DFT results

An N atom (in C6H18N3V; bonded to 2 C and V; one of 3 alike) of the adsorbed product of the step Si-H* + V(NMe2)4 → Si-V(NMe2)3* + HNMe2 on Si(100)-(2×1), with one H on each dimer atom (coverage 0.85 per nm²) was studied in r2SCAN on r2SCAN+rVV10 geometries (remark: the product may have lower forms), where its Bader charge on N in the ground state equals -1.24 e, its final-state Bader charge of N, including the core-hole charge equals -1.18 e, its change in adsorbate Bader electron population from the ground state to the core-hole state (overestimates electron transfer) equals 0.27 and its initial-state N 1s CLS range over like atoms (max − min) equals 0.35 eV.
Within r2SCAN on r2SCAN+rVV10 geometries, an N atom (in H3N2; bonded to 2 H and N, and to Ti of the surface) of the adsorbed product of the step N2H4 → NHNH2* + H* (N2H4 dissociates at a bond to H) on pristine TiN (100) facet (coverage 0.86 per nm²) (remark: the program warned about the relaxation's electronic state; the product may have lower forms) is found to have a Bader charge on N in the ground state of -0.87 e, a final-state Bader charge of N, including the core-hole charge of -1.02 e and a change in adsorbate Bader electron population from the ground state to the core-hole state (overestimates electron transfer) of 0.55.
Within r2SCAN meta-GGA, a N–Ta defect pair (N_i–Ta_Hf) in monoclinic HfO2 (charge 0, on the O site with 3 Hf at 2.04 to 2.14 Å, atom: N with 1 O at 1.49 Å, 1 Ta at 2.04 Å and 2 Hf at 2.16 to 2.22 Å, part of the defect) is found to have a ground-state Bader charge of N of -0.89 e.